r2SCAN+rVV10 run on Ba3ZnGe2 in Pnma, No. 62 finished: magnetic moment = 0.00 Bohr magnetons per atom
r2SCAN meta-GGA run on Hf5Pb3B in P63/mcm, No. 193 finished: ρ_calc = 13.70 g/cm³, decomposition energy ΔE_d (compound minus competing phases) = -25 meV/atom, E_coh per atom = 5.51 eV per atom, N(E_F) = 0.41 per eV per atom
r2SCAN meta-GGA run on TiTaC2 in R-3m, No. 166, isolated B impurity finished: enthalpy of solution of B substituting for C = -0.32 eV, solution energy of B on the C site at saturation = 0.76 eV, ΔV per B-for-C substitution = 1.9 Å3
HISS run on Al5Sb3Te3 in Pmm2, No. 25 finished: calculated HISS band gap = 1.76 eV, calculated smallest vertical gap relative to the band gap E_g, both from HISS = 0.00 eV